Calculated properties

a-InGaZnO (In:Ga:Zn = 3:1:1), O atom (of a hydroxyl; neighbours In at 2.28 Å (which has 6 O), In at 2.30 Å (6 O), In at 2.31 Å (6 O); H at 0.977 Å; 0.98 Å from the defect) at interstitial H (charge +1; as a hydroxyl; nearest metals In at 2.6 Å, Zn at 2.7 Å, In at 2.7 Å, Ga at 2.7 Å and In at 2.8 Å) | LAK on r2SCAN geometries (remark: such values missed their lab check; a learned potential made the glass) | quadrupole coupling C_Q of ¹⁷O -6.61 MHz | field-gradient asymmetry η 0.19
a-InGaZnO (In:Ga:Zn = 4:2:3), O atom (neighbours Ga at 1.94 Å (which has 5 O), Zn at 1.96 Å (4 O), In at 2.21 Å (6 O), In at 2.25 Å (5 O); 2.45 Å from the defect) at an O vacancy (charge 0; the missing O was bonded to 3 In and 1 Zn; nearest metals In at 1.9 Å, In at 2.2 Å, Zn at 2.3 Å, In at 2.3 Å and Zn at 3.2 Å), 1 eV broadening, energy scale calibrated to ZnO's measured peak | LAK with a full core hole on r2SCAN geometries (remark: not checked against measurements; a learned potential made the glass; it may ionize in a larger cell) | peak cross-section of the O K-edge absorption (1st of 4 peaks) 1.17 Mb | peak cross-section of the O K-edge absorption (2nd of 4 peaks) 0.63 Mb | peak cross-section of the O K-edge absorption (3rd of 4 peaks) 0.50 Mb | peak cross-section of the O K-edge absorption (4th of 4 peaks) 0.48 Mb
a-InGaZnO (In:Ga:Zn = 3:1:2), O atom (bonded to 2 In, 1 Ga and 1 Zn; 2.86 Å from the defect) at an O vacancy holding two H (charge 0; as two H on metals; the missing O was bonded to 2 In and 1 Ga; nearest metals In at 1.8 Å, Ga at 2.1 Å, In at 2.4 Å, Ga at 3.1 Å and Zn at 3.4 Å) | r²SCAN (remark: such values missed their lab check; a learned potential made the glass; includes a lasting rearrangement of the glass) | quadrupole coupling C_Q of ¹⁷O 3.18 MHz | field-gradient asymmetry η 0.43
a-InGaZnO (In:Ga:Zn = 2:1:1), O atom (bonded to 3 In and 1 Zn; 3.12 Å from the defect) at an O vacancy holding one H (charge +1; as H on metal; the missing O was bonded to 3 In and 1 Zn; nearest metals Zn at 1.9 Å, In at 2.1 Å, In at 2.5 Å, In at 2.6 Å and Zn at 3.5 Å) | LAK on r2SCAN geometries (remark: such values missed their lab check; a learned potential made the glass) | quadrupole coupling C_Q of ¹⁷O 1.57 MHz
CoSi₂ (Fm3̄m), randomly placed interstitial H atoms, 2.9 per 100 lattice sites | LDA on PBEsol geometries | density of states at the Fermi level 0.30 states/(eV atom)
(O₂)_i in amorphous In–Ga–Zn–O (In:Ga:Zn = 4:1:1), charge 0, as a triplet O2 molecule, with O bonded to no metal, and O bonded to no metal | r²SCAN (remark: a learned potential made the glass) | O-O bond length 1.211 Å | highest harmonic wavenumber of the defect's atoms, with the host held 1539 cm-1 | mean Bader charge of that O -0.07 e
gaseous Rh(C4H6)⁻, singlet, anion of: (butadiene)rhodium | ωB97X-D3(BJ) (remark: a ground state's spin is unsure) | Hirshfeld charge on the Rh atom -0.12 e | Hirshfeld charge on the butadiene ligand -0.89 e
the gas-phase silylation Al(CH3)2Cl + SiH4 → Al(SiH3)(CH3)Cl + CH4 | ωB97X-D3(BJ) | Al-C distance (reacting bond in the first reactant) 1.94 Å | Al-C Mayer bond order (reacting bond in the first reactant) 1.10 | Hirshfeld charge on the Al in the first reactant 0.58 e | H-Si distance (reacting bond in the second reactant) 1.48 Å | H-Si Mayer bond order (reacting bond in the second reactant) 0.96
AlN (P6₃mc), ordered alloy with Y on 1 of 2 Al sites, wurtzite structure, neutral AlYN2 cell of symmetry P3m1, Y fills whole (0001) planes, in shear on (10-10) along [-12-10], other stresses relaxed | RPBE | true shear stress (at 1.4% shear strain) 0.69 GPa | true shear stress (at 3.5% shear strain) 1.71 GPa | true shear stress (at 7% shear strain) 3.21 GPa | true shear stress (at 10.5% shear strain) 4.34 GPa | true shear stress (at 12.2% shear strain) 4.71 GPa | true shear stress (at 14% shear strain) 4.93 GPa
V_O defect in the interface region of a-Al₂O₃ on a-In₃GaZn₂O₈, 2.6 Å into the amorphous In3GaZn2O8 from interface 1, total charge 0, reaction: the O vacancy + H2 → 2 H on its cations | HISS (remark: one path at one site in one model; the reactants have a lower arrangement; not checked against measurements) | energy of the initial state relative to the neutral site alone and H2 in the gas 1.22 eV
an isolated pair of neutral Mn and Zr atoms, lowest electronic state found, relative to the separate atoms | scalar-relativistic Hartree-Fock (remark: not checked against measurements) | interaction energy (0.6 Å apart) 930.4 eV | interaction energy (0.7 Å apart) 536.6 eV | interaction energy (0.8 Å apart) 301.5 eV | interaction energy (0.9 Å apart) 175.0 eV | interaction energy (1 Å apart) 105.5 eV | interaction energy (1.1 Å apart) 65.91 eV
decomposition of surface-bound SiN(CH₃)₂ to surface-bound N(CH₃)₂ and silicon adatom on Mo(321) | optB88-vdW//rev-vdW-DF2 (remark: not checked against measurements) | reaction energy (each species adsorbed separately) -0.85 eV